* Ta4CuSi (space group I422): r²SCAN avg. Bader charge (Ta) 0.66 e, avg. Bader charge (Cu) -1.24 e, avg. Bader charge (Si) -1.39 e
* discandium carbide (space group P63/mmc): r²SCAN Im ε_inter at ħω = 3 eV 9.0, Im ε_inter at ħω = 5 eV 7.6
* In5Sn4Bi (space group P4/mmm): r²SCAN optical reflectivity R at 450 nm 85 %, optical reflectivity R at 550 nm 85 %, optical reflectivity R at 633 nm 82 %, optical reflectivity R at 650 nm 81 %
* Y2IrPd3In2 (space group P3m1): r²SCAN E_form -0.80 eV/atom
* LiPuSnCl6 (space group P-31c): r2SCAN+rVV10 ab-plane effective electron mass 26 m0, electron m* (∥ c) 35 m0
* Hf3Pd4Al (space group P4/mmm): r²SCAN ωp 4.76 eV, root mean square (RMS) electron velocity on the Fermi surface 4.82 ×10⁵ m/s, ρ0 × λ 11.1 ×10⁻¹⁶ Ω m², lowest free-carrier plasma energy 2.90 eV, maximum plasma frequency 5.46 eV, ρλ along the most favorable axis 8.42 ×10⁻¹⁶ Ω m²
* CsBSe3 (space group P21/c): r2SCAN+rVV10 first-order pressure coefficient of the electronic gap -36.2 meV/GPa, computed band gap volume deformation potential 0.60 eV, computed derivative of the smallest direct gap with respect to ln V 1.67 eV, B 16.7 GPa
* Li8NpS6 (space group R-3): r²SCAN magnetic moment on the neptunium atom 2.93 μ_B
* Rb4AuH2F (space group P2/m): r2SCAN+rVV10 principal EFG component Vzz at the F site -0.52 ×10²¹ V/m², EFG asymmetry parameter η at the F site 0.21
* Ca2Rh3Au (space group R-3m): r²SCAN bulk elastic modulus 122 GPa
* V2Ru5P (space group Pbam): r²SCAN distance between the nearest ruthenium and phosphorus atoms 2.39 Å, distance between the nearest vanadium and ruthenium atoms 2.49 Å
* PuPt3 (space group Pm-3m): r²SCAN real part of the relative permittivity at 633 nm 29, optical dielectric constant (imaginary part, 633 nm) 26
* AcMo(BO3)2 (space group R-3): r2SCAN+U E_form -2.89 eV/atom
* K2Na2SeS (space group P4mm): r2SCAN+rVV10 average electron effective mass 0.30 m0
* TaNbCrMn (space group F-43m): r²SCAN ωp 5.39 eV, root mean square (RMS) electron velocity on the Fermi surface 5.65 ×10⁵ m/s, ρ0 × λ 10.8 ×10⁻¹⁶ Ω m², spin polarization of the current -53 %
* LaPtP (space group I41md): r²SCAN Im ε_inter at ħω = 3 eV 10, Im ε_inter at ħω = 5 eV 8.3
* LaIrAs (space group I41md): r²SCAN elastic shear modulus 35.5 GPa, E-modulus 97.3 GPa, Poisson's ratio ν 0.37, density ρ 10.1 g/cm^3, B 122 GPa, elastic anisotropy index Aᵁ 0.15
* C9H5O5Re (space group P-1): r2SCAN with spin–orbit coupling r2SCAN band gap with spin-orbit coupling 3.45 eV
* Mg2UMoO6 (space group R3): r2SCAN+U avg. Bader charge (Mg) 1.76 e, avg. Bader charge (U) 2.79 e, avg. Bader charge (Mo) 1.99 e, avg. Bader charge (O) -1.38 e
* CsLaCdBr6 (space group P-31c): r2SCAN+rVV10 avg. Bader charge (Cs) 0.87 e, avg. Bader charge (La) 2.03 e, avg. Bader charge (Cd) 1.11 e, avg. Bader charge (Br) -0.67 e
* Ba6Pt2N (space group P21/c): r²SCAN ωp 1.53 eV, root mean square (RMS) electron velocity on the Fermi surface 2.13 ×10⁵ m/s, ρ0 × λ 47.9 ×10⁻¹⁶ Ω m², lowest free-carrier plasma energy 1.39 eV, maximum plasma frequency 1.64 eV, ρλ along the most favorable axis 42.0 ×10⁻¹⁶ Ω m²
* Sr3AuAl3Ge2 (space group P-62m): r²SCAN small-sphere absorption in water over the 400–700 nm range 14 μm²/μm³, small-sphere absorption in water over the 700–1350 nm range 3.3 μm²/μm³
* Mg3CrN4 (space group Pmn21): r²SCAN bulk elastic modulus 135 GPa
* Ta4SnC2As (space group P-6m2): r²SCAN occupation n_2p per C atom 3.3, carbon 2p band centre (filled states only, Fermi level at zero) -5.31 eV, occupation n_4s per As atom 1.5, arsenic 4s band centre (filled states only, Fermi level at zero) -12.34 eV, occupation n_4p per As atom 3.7, arsenic 4p band centre (filled states only, Fermi level at zero) -4.41 eV